Simulation summary

1. gaseous CaMe2, name: dimethylcalcium: ωB97M-V without VV10//ωB97X-D3(BJ) (remark: not checked against measurements) α<sub>iso</sub> (static, electronic) 9.86 Å3
2. α-quartz SiO2 (space group P3221), C on O's site next to interstitial H, charge 0, spin 1/2, about C1 symmetry, nucleus: O with 2 Si at 1.61 Å, 3.3 Å from the atom with the most spin: HSE06 smallest-magnitude principal value of the ¹⁷O hyperfine tensor -3.43 MHz, intermediate-magnitude principal value of the ¹⁷O hyperfine tensor -3.46 MHz, oxygen-17 hyperfine interaction tensor eigenvalue farthest from zero -6.78 MHz, core correction A<sub>1c</sub> to the ¹⁷O Fermi-contact hyperfine coupling 0.64 MHz
3. 4H-SiC, defect pair of N in an interstitial position and interstitial C, 4H polytype, charge 0, spin 1/2, about C1 symmetry, nucleus: C with 1 N at 1.43 Å, 1 C at 1.50 Å and 2 Si at 1.84 to 1.85 Å, 1.5 Å from the atom with the most spin: DD-PBE0 on HSE06 geometries (remark: this charge is never the stable one) isotropic ¹³C hyperfine coupling constant -16.5 MHz, b(¹³C) (where A∥ = a + 2b) 5.74 MHz, site spin magnetisation (Voronoi-cell integration) 0.049 electrons
4. Σ13 (320)[001] symmetric tilt grain boundary in L12 Al3Sc: r2SCAN (remark: a lower structure may exist) radius of the largest interstitial hole, to the nearest nucleus 2.33 Å
5. amorphous-phase InGaZnO<sub>4</sub>, O atom (neighbours Zn at 2.06 Å (which has 4 O), In at 2.11 Å (5 O), In at 2.15 Å (5 O), In at 2.24 Å (6 O); 2.32 Å from the defect) at an O vacancy (charge +2; the missing O was bonded to 2 In, 1 Ga and 1 Zn; nearest metals In at 2.3 Å, In at 2.3 Å, Zn at 2.5 Å, Ga at 2.9 Å and Ga at 3.2 Å): r2SCAN (remark: not checked against measurements; a learned potential made the glass; without the cell's charged background, about 0.2 eV higher per unit of positive charge; with the core hole its sign may differ) ΔE<sub>B</sub>(O 1s, initial state) with respect to the pristine-film O average 1.08 eV, change in the atom's initial-state O 1s binding energy on introducing the defect 0.81 eV
6. gaseous FeOBr2, name: dibromooxoiron: ωB97M-V//ωB97X-D3(BJ) negative-ion energy change on relaxing from the neutral's geometry -0.52 eV
7. iPr-amd* + N<sub>2</sub>H<sub>4</sub>* → HiPr-amd* + NH<sub>2</sub>NH* on the Cu(111) surface, HiPr-amd: N,N'-diisopropylacetamidine, iPr-amd: N,N'-diisopropylacetamidinate: harmonic transition-state theory on optB88-vdW//rev-vdW-DF2 (remark: the same calculation in rev-vdW-DF2 missed its lab check on barriers) log10 of the forward reaction rate per site in s⁻¹ at unit coverages and 200 °C 6.3, log10 of the forward reaction rate per site in s⁻¹ at unit coverages and 300 °C 7.2, log10 of the forward reaction rate per site in s⁻¹ at unit coverages and 400 °C 7.7, common logarithm of the rate constant of the back reaction in s⁻¹ per site, at 300 °C and unit coverages 7.4
8. the aqueous conversion of [Ag(C3H2O4)(H2O)2]⁻ (roughly seesaw, singlet, ligand bound by 2 carboxyl O) to [Ag(C3H2O4)(H2O)2]⁻ (T-shaped, singlet, ligand bound by 1 carboxyl O), ligand, in any protonation state: malonate: r2SCAN-D4/SMD//B3LYP-D4 with no outer waters (remark: not checked against measurements) standard free energy change ΔG° at 25 °C 0.3 kJ/mol
9. bare CoSi<sub>2</sub>(111) with the surface stacking sequence Si/Co/Si, reaction BuSH → C4H8* + HS* + H* (in which further bonds part too; BuSH = butanethiol), 1.10 nm² supercell: r2SCAN+rVV10 (remark: not checked against measurements; other bonds change too) ΔE<sub>r</sub> for forming the adsorbed products from the non-interacting reactants -1.47 eV
10. Σ9 (552)/(-1-12)[1-10] asymmetric tilt grain boundary in CsCl-type RuAl: r2SCAN + Landauer transport (remark: this method missed its lab check on pure metals' clean boundaries) specific resistance of the spin-up channel 2.91 fΩ m², spin-down specific resistance 2.85 fΩ m²
11. gas-phase reaction Rh(hfac)3 + NH3 → Rh(NH2)(hfac)2 + Hhfac, hfac: hexafluoroacetylacetonato: ωB97M-V//PBE0-D3(BJ) (remark: not checked against measurements) ΔH_298K for the reaction 151.9 kJ/mol, Gibbs free energy of reaction at 298 K and 1 bar 129 kJ/mol, Gibbs free energy of reaction at 500 K and 1 bar 112 kJ/mol, Gibbs free energy of reaction at 700 K and 1 bar 95 kJ/mol
12. indium phosphide (InP), Ti-for-In substitution: HSE06 (remark: less sure for a partly filled d or f shell; this method missed its lab check) (+/0) defect level above the top of the valence band 0.57 eV, (+/0) defect level below the bottom of the conduction band 0.85 eV; vs measured: InP (F-43m): defect level below the conduction band = 0.63 eV (for Ti, donor, Ti4+/Ti3+, DLTS), defect level below the conduction band = 0.63 eV (for Ti, deep donor, Ti3+/Ti4+ transition)
13. amorphous oxide with a metal composition of In:Ga:Zn = 3:1:2, In atom (neighbours O at 2.11, 2.13, 2.27, 2.30 and 2.34 Å; H at 1.85 Å; nearest metal Zn at 3.05 Å; 1.85 Å from the defect) at an O vacancy holding one H (charge -1; as H on metal; the missing O was bonded to 4 In; nearest metals In at 1.9 Å, In at 2.0 Å, In at 2.3 Å, In at 2.3 Å and Ga at 3.5 Å): r2SCAN (remark: not checked against measurements; a learned potential made the glass; metals trap two of the electrons, and in HSE06 such forms are almost never as stable as charge +1; without the cell's charged background, about 0.2 eV higher per unit of positive charge; with the core hole its sign may differ) ΔE<sub>B</sub>(In 1s, initial state) with respect to the pristine-film In average 0.33 eV, change in the atom's initial-state In 1s binding energy on introducing the defect -0.01 eV
14. amorphous In-Ga-Zn oxide (In:Ga:Zn = 3:2:1), In atom (bonded to 5 O; to 6 O without the defect; 2.34 Å from the defect) at an O vacancy (charge +2; the missing O was bonded to 3 In and 1 Ga; nearest metals Ga at 2.1 Å, In at 2.3 Å, In at 2.4 Å, In at 2.8 Å and Zn at 2.9 Å): r2SCAN (remark: such values missed their lab check, which had only other elements; a learned potential made the glass; includes a lasting rearrangement of the glass) ¹¹⁵In quadrupolar coupling constant C_Q 256 MHz, asymmetry η<sub>Q</sub> of the quadrupole coupling tensor 0.34
15. NH3 adsorbed on AlN(0001), with NH2 on three in four of the top Al atoms and NH3 on the rest, undissociated, 1.00 molecules/nm²: r2SCAN+rVV10 (remark: the slab has an unscreened polarization field) net QTAIM charge of the adsorbate 0.03 e, vacuum level shift upon adsorption -0.59 eV
16. an interstitial O2 molecule in amorphous In-Ga-Zn oxide (In:Ga:Zn = 1:1:2): HISS (remark: a learned potential made the glass; not checked against measurements, and a related check on crystals missed) standard deviation over sites beside voids of the effective correlation energy U 0.55 eV
17. a Si dangling bond (backed by three Si) near the interface of HfO2/SiO2 on Si(001), 0.6 Å into the Si from interface 4, the lower (001) face of Si against SiO2, total charge 0, reaction: Si• + HF → Si-F + H: r2SCAN + harmonic transition-state theory (remark: one path at one site in one model; the released atom ends up bonded, not free; the reactants have a lower arrangement; only H's modes are counted; no tunnelling; not checked against measurements) H/D KIE for the forward step at 125 °C 4.5, H/D KIE for the forward step at 400 °C 2.5
18. a-In-Zn-O (cation ratio In:Zn = 1:1), O atom (bonded to 3 In and 1 Zn; 2.50 Å from the defect) at an O vacancy (charge +2; the missing O was bonded to 3 In; nearest metals In at 1.9 Å, In at 2.1 Å, In at 2.6 Å, Zn at 2.9 Å and Zn at 3.3 Å): HSE06 on r2SCAN geometries (remark: such values missed their lab check; a learned potential made the glass; the sign means little, as η is near 1) electric quadrupole coupling constant C_Q of the O-17 nucleus -3.18 MHz
19. gas-phase dissociation GaH3(py)⁺ → GaH2(py) + H⁺, py: pyridine: ωB97M-V//ωB97X-D3(BJ) (remark: not checked against measurements) dissociation energy D_0 8.46 eV
20. splitting of surface-bound SiCl into adsorbed chlorine and silicon atoms on Rh(211): optB88-vdW//rev-vdW-DF2 (remark: not checked against measurements) reaction energy for separately adsorbed reactants and products -0.40 eV
21. surface monovacancy on (211)-oriented bcc W, non-reconstructed surface: PBEsol (remark: not checked against measurements) E<sub>form</sub> vs. bulk 1.20 eV
22. zinc oxide (ZnO), C-for-O substitution, q = 0, S = 1, approximate C1 symmetry: DD-PBE0 on HSE06 geometries net spin magnetization summed over all C sites 1.27 electrons, net spin magnetization summed over all O sites 0.34 electrons, net spin magnetization summed over all Zn sites 0.39 electrons
23. process RuF(OH)(g) + e⁻ → Ru(OH)(g) + F⁺(g) + 2e⁻: B2GP-PLYP-D3(BJ)//ωB97X-D3(BJ) (remark: not checked against measurements) thermochemical threshold E<sub>th</sub>(0 K) 22.49 eV
24. Si-H cleavage by OH⁻(aq) in SiH(SiH<sub>3</sub>)<sub>2</sub>-H (cluster model for Si), 1 M etchant, 4 more waters treated explicitly, associative channel: ωB97M-V/SMD//B3LYP-D4 (remark: this method missed its lab check) relative Gibbs energy of the pre-reactive complex (25 °C, separated reactants as zero) 29.5 kJ/mol, Gibbs energy of activation Δ‡G for TS1 measured from the isolated reactants (formation of the Si-O bond, 25 °C) 45.1 kJ/mol, free energy of intermediate 1 (adduct) at 25 °C with respect to the separated reactants 37.6 kJ/mol, G<sub>rel</sub>(TS2) at 25 °C (Si–H bond rupture, isolated reactants = 0) 69.2 kJ/mol, ΔG(IM2) relative to isolated reactants (bond cleaved, new group on central atom, T = 25 °C) 59.6 kJ/mol, ΔG(separated reactants → product complex) at 25 °C -56.3 kJ/mol
25. neutral loss of OH on electron ionization of gaseous B(OH)<sub>3</sub> (products: B(OH)<sub>2</sub>⁺ + OH + 2 e⁻): CCSD(T)//ωB97X-D3(BJ) (remark: not checked against measurements) thermochemical threshold E<sub>th</sub>(0 K) 13.11 eV
26. the gas-phase dissociative electron attachment e⁻ + VH3 → VH2 + H⁻: B2GP-PLYP-D3(BJ)//ωB97X-D3(BJ) (remark: not checked against measurements) thermochemical threshold E<sub>th</sub>(0 K) 1.62 eV
27. Al(CH<sub>3</sub>)F<sub>2</sub> adsorbed on the Mo(111) surface: optB88-vdW//rev-vdW-DF2 (remark: the same calculation in rev-vdW-DF2 missed its lab check on binding energies) ΔG<sub>ads</sub> (harmonic approximation, 200 °C, 10 Pa) -1.56 eV, ΔG<sub>ads</sub> (harmonic approximation, 300 °C, 10 Pa) -1.28 eV, ΔG<sub>ads</sub> (harmonic approximation, 400 °C, 10 Pa) -1.00 eV
28. process e⁻ + SiF<sub>2</sub>(NH<sub>2</sub>) → SiF<sub>2</sub> + NH<sub>2</sub>⁻ (dissociative attachment, gas phase): PBE0-D3(BJ)//ωB97X-D3(BJ) (remark: not checked against measurements) thermochemical threshold E<sub>th</sub>(0 K) 2.11 eV
29. gaseous NiHI⁻, doublet, anion of: hydridoiodonickel: ωB97X-D3(BJ) ω_1 (harmonic, 4 modes in ascending order) 217 cm-1, ω_2 (harmonic, 4 modes in ascending order) 435 cm-1, ω_3 (harmonic, 4 modes in ascending order) 438 cm-1, ω_4 (harmonic, 4 modes in ascending order) 1706 cm-1
30. substrate-free HfO<sub>2</sub> film with a thickness of 5 cation layers, cut parallel to the (111) plane of the polar Pca21 crystal, polar axis: c, biaxial strain: -3%, adsorbates per 42 Å² cell: 1 OH⁻ (positive face) + 1 H⁺ (negative face): r2SCAN+rVV10 (remark: not checked against measurements) average bond distance in metal layer 1 counting from the positively polarised surface 2.114 Å, average bond distance in metal layer 2 counting from the positively polarised surface 2.109 Å, average bond distance in metal layer 3 counting from the positively polarised surface 2.108 Å, average bond distance in metal layer 4 counting from the positively polarised surface 2.107 Å, average bond distance in metal layer 5 counting from the positively polarised surface 2.088 Å
31. the reaction AlH3(N(CH3)3)* → AlH2(N(CH3)3)* + H* on Al/Ni-terminated NiAl(110): r2SCAN+rVV10//rev-vdW-DF2 (remark: the same calculation in rev-vdW-DF2 missed its lab check) barrier height from the adsorbed reactant to the transition state 0.09 eV, transition-state energy referenced to the vapor-phase reactant -2.26 eV
32. Heusler LuNi2Sn (space group Fm-3m), r2SCAN structure: PBEsol ballistic-limit conductance per cross-sectional area, current crossing the (001) plane 0.573 ×10¹⁵ S/m², ballistic-limit conductance per cross-sectional area, current crossing the (110) plane 0.626 ×10¹⁵ S/m², ballistic-limit conductance per cross-sectional area, current crossing the (111) plane 0.650 ×10¹⁵ S/m²